First-principles data

* Langmuir–Hinshelwood step H2O* + F* → HF* + OH* on the (321) surface of Mo precovered with 10.8 F per nm², slab area 1.11 × 10⁻¹⁴ cm² per cell: r2SCAN+rVV10//rev-vdW-DF2 (remark: the same calculation in rev-vdW-DF2 missed its lab check on clean surfaces' barriers; it binds differently on the clean surface) energy of the transition state less that on the clean surface, both relative to the gas 1.35 eV
* splitting of surface-bound N2H4 into surface-bound NH2NH and H on the iridium (111) surface already carrying 1.2 ethylcyclopentadienyl ligands per square nanometer, slab area 1.61 × 10⁻¹⁴ cm² per cell: rev-vdW-DF2 (remark: this method missed its lab check on clean surfaces' barriers; the clean surface's cell may differ in width) energy of the transition state less that on the clean surface, both relative to the gas 0.35 eV
* decomposition of adsorbed Ru(acac)3 to adsorbed Ru(acac)2 and adsorbed acetylacetonate on the ruthenium (10-15) surface precovered with 5.9 aluminum atoms per square nanometer, 1.69 nm² cell, acac: acetylacetonate: RPBE//rev-vdW-DF2 (remark: a lower path, on which other bonds change too, may exist; the clean surface was searched harder than the layer; it binds differently on the clean surface) energy of the transition state less that on the clean surface, both relative to the gas 2.52 eV
* reaction Rh(C2H4)2(acac)* → Rh(C2H4)2* + acac* on Rh(211) precovered with 7.9 NH per nm², 1.78 nm² cell, acac: acetylacetonate: rev-vdW-DF2 (remark: this method missed its lab check on clean surfaces' barriers; it binds differently on the clean surface) energy of the transition state less that on the clean surface, both relative to the gas 2.95 eV
* reaction SiH3N(CH3)2* → SiH2N(CH3)2* + H* on Ni/Si-terminated NiSi(111) with 1.9 dmap (1-dimethylamino-2-propoxide) per nm² preadsorbed, 1.54 nm² cell, dmap: 1-dimethylamino-2-propoxide: optB88-vdW//rev-vdW-DF2 (remark: the same calculation in rev-vdW-DF2 missed its lab check on clean surfaces' barriers; the layer has a lower arrangement that the search missed; it binds differently on the clean surface; the clean surface's cell may differ in width; the clean surface's value is doubtful) energy of the transition state less that on the clean surface, both relative to the gas 0.21 eV